Simulation summary

| crystal | space group | case | functional | remark | result |
|---|---|---|---|---|---|
| 2H-aluminum nitride | - | point defect Mg$_{\mathrm{Al}}$, charge 0, spin 1/2, about C3v symmetry, nucleus: Mg with 4 N at 1.99 to 2.25 Å, part of the defect, 2.25 Å from the atom with the most spin | DD-PBE0 on HSE06 geometries | the isotropic part lacks core polarization | ²⁵Mg Fermi contact term a$_{iso}$ 9.14 MHz; anisotropic ²⁵Mg hyperfine coupling constant b (A∥ = a + 2b) -1.75 MHz |
| aqueous-phase complex formation equilibrium [Ga(H$_{2}$O)$_{6}$]³⁺ + H$_{3}$SiO$_{4}$⁻ ⇄ [Ga(H$_{3}$SiO$_{4}$)(H$_{2}$O)$_{5}$]²⁺ + H$_{2}$O | - | ligand, in any protonation state: silicate | LC-ωPBE-D3(BJ)/SMD//B3LYP-D4 with no outer waters | the same calculation in ωB97M-V/SMD missed its lab check; the method's mean absolute error on like measurements is 8.8 log units | log stability constant (log₁₀ K) at 25 °C 20.0 |
| reaction SnCl$_{3}$(NH$_{2}$)(g) + e⁻ → SnCl$_{3}$⁻(g) + NH$_{2}$(g) | - | - | PBE0-D3(BJ)//ωB97X-D3(BJ) | not checked against measurements | 0 K thermochemical threshold energy -1.11 eV |
| Si–O bond-breaking reaction of the SiO$_{2}$ model cluster Si(OSiH$_{3}$)$_{2}$F-OSiH$_{3}$ with HF and AcOH in water | - | 1 M pre-complexed etchant, +3 explicit H2O, associative route | PBE0-D3(BJ)/SMD//B3LYP-D4 | this method missed its lab check; the change with temperature is unreliable | log10 of the Eyring rate constant per bond (s⁻¹) at 80 °C and 1 M preassociated etchant 3.3 |
| baddeleyite (zirconia) | - | point defect Li$_{\mathrm{i}}$, in the lowest-lying minimum on its diffusion path | HSE06 | a rival form or path lies close; not checked against measurements | relaxation volume for q = +1, E$_{F}$ at the VBM 2.7 Å³; Ω$_{rel}$ for q = +1 with E$_{F}$ at the conduction-band minimum 2.2 Å³ |
| gaseous In(OEt) | - | name: ethoxoindium | CCSD(T)//ωB97X-D3(BJ) | not checked against measurements | vertical ionisation energy (VIE) 8.72 eV; adiabatic IE 8.34 eV; adiabatic electron affinity EA_ad 0.17 eV; VDE (anion) 0.23 eV |
| interstitial H in amorphous InGaZnO4 of low density (4.75 g/cm³) | - | 168-atom sample no. 1 | HSE06 | a learned potential made the glass; the activation energy is too high, to judge by measurements | long-range diffusion barrier relative to the most stable site, q = +1 1.21 eV |
| tetragonal (P42/nmc) phase of Hf$_{0.5}$Zr$_{0.5}$O$_{2}$ doped with Sr on 9.38% of cation sites, with 4.69% of the O sites vacant for charge compensation | - | zero external stress, random alloy modelled by one Zr$_{15}$Hf$_{14}$Sr$_{3}$O$_{61}$ SQS | r2SCAN+rVV10 | the tetragonal cell is distorted, and is tetragonal only on average; nearer to cubic than to tetragonal | Q$_{Bader}$(Sr), mean 1.60 e; Q$_{Bader}$(Hf), mean 2.73 e; Q$_{Bader}$(Zr), mean 2.69 e; Q$_{Bader}$(O), mean -1.37 e |
| amorphous Al$_{2}$O$_{3}$ with 7.2 OH groups/nm² | - | Cl atom (bonded to Si; accepting 2 H bonds from O) of intact adsorbed SiH3Cl, at a coverage of 0.90/nm² | r2SCAN ΔSCF on r2SCAN+rVV10 geometries | not checked against measurements; one small patch, and a learned potential made the glass; the surface is metastable, as it has a lower form; a bond of the surface opens | Cl 2p3/2 core-level shift with respect to Si-bound Cl in gaseous SiH$_{3}$Cl -2.84 eV; initial-state contribution to the Cl 2p3/2 core-level shift relative to Cl bonded to Si in gas-phase SiH$_{3}$Cl -1.45 eV; final-state relaxation contribution to the Cl 2p3/2 chemical shift from chlorine bonded to silicon in the free SiH$_{3}$Cl molecule -1.39 eV |
| nickel monoaluminide | #221 | Br bound to the Ni vacancy, Br with 8 Al and 6 Ni neighbors | RPBE on rescaled r2SCAN geometries | not checked against measurements; the small cell strains the interstitial, raising its energy | binding energy E$_{b}$ between the vacancy and the Br interstitial (zero-point vibrations omitted, positive if binding is favourable) 3.55 eV; trapping energy of interstitial bromine at the vacancy (positive if trapping is favourable, including r2SCAN zero-point energy) 3.57 eV |
| the reaction COH* → OH* + C* on Si-terminated TaSi2(10-12) | - | - | harmonic transition-state theory on rev-vdW-DF2 | this method missed its lab check on barriers | log10 of the forward rate constant in s⁻¹ at 200 °C 5.8; log10 of the forward rate constant in s⁻¹ at 300 °C 7.0; log10 of the forward rate constant in s⁻¹ at 400 °C 7.8 |
| α-cristobalite SiO$_{2}$(101) with OSiMe3 and OH coverages of 2.4 and 2.4 nm⁻² | - | O atom (in a molecule with no bond to the surface; bonded to C; accepting an H bond from O) of intact adsorbed HCOOH, at a coverage of 0.61/nm² | PBEsol ΔSCF on r2SCAN+rVV10 geometries | not checked against measurements; one of several forms of this termination; at best metastable, as a reacted form is lower | O 1s core-level shift with respect to C-bound O in gaseous HCOOH -1.44 eV |
| dissociation of NCO into CN and O in the gas phase | - | parent molecule: the neutral radical of the isocyanato ligand | CCSD(T)//ωB97X-D3(BJ) | not checked against measurements | bond dissociation energy D_0 5.69 eV |
| bare (110) face of molybdenum | - | reaction [C3H5O]* + MoCl5 → Cl* + [C3H5O]MoCl4* at a full inhibitor layer of acetone (bound by acetone → C3H5O* + ½ H2; 4.6 per nm²), 1.54 nm² periodic slab model | optB88-vdW//r2SCAN+rVV10 | not checked against measurements | ΔE$_{rxn}$ (separated reactants → adsorbed products) -1.58 eV |
| amorphous In-Ga-Zn oxide (In:Ga:Zn = 4:2:3) | - | In atom (bonded to 6 O; 2.46 Å from the defect) at an O vacancy holding one H (charge -1; as H on metal; the missing O was bonded to 2 In and 2 Zn; nearest metals Zn at 1.8 Å, Zn at 1.9 Å, In at 2.1 Å, In at 2.5 Å and Zn at 3.6 Å) | r2SCAN | such values missed their lab check, which had only other elements; a learned potential made the glass; it may ionize in a larger cell; metals trap two of the electrons, and in HSE06 such forms are almost never as stable as charge +1 | ¹¹⁵In C_Q -284 MHz; asymmetry parameter η of the electric field gradient tensor 0.80 |
| formation of NH$_{2}$* and HCl* from NH$_{3}$* and Cl* on the Si-terminated (011) facet of PtSi (unit cell with b < a < c) | - | - | harmonic transition-state theory on r2SCAN+rVV10//rev-vdW-DF2 | the same calculation in rev-vdW-DF2 missed its lab check on barriers | 200 °C forward rate constant per site at unit coverages, log10(k/s⁻¹) -0.6; 300 °C forward rate constant per site at unit coverages, log10(k/s⁻¹) 2.0; 400 °C forward rate constant per site at unit coverages, log10(k/s⁻¹) 3.9; log10 k$_{b}$ (s⁻¹ per site, unit coverages) at 300 °C 12.4 |